Calculated properties

Task: estimate the DFT (r2SCAN) result for Zr_Hf–H_i in monoclinic hafnium oxide (No. 14) (charge +1).
Answer: Bader charge on a single Hf atom at 2.9 Å from the defect centre 2.66 e, Bader charge on a single O atom at 3.1 Å from the defect centre -1.35 e, Bader charge on a single Hf atom at 3.3 Å from the defect centre 2.65 e, Bader charge on a single O atom at 3.3 Å from the defect centre -1.36 e, O Bader charge (mean of 2 atoms, 3.4 Å from defect centre) -1.35 e and Bader charge on a single O atom at 3.7 Å from the defect centre -1.30 e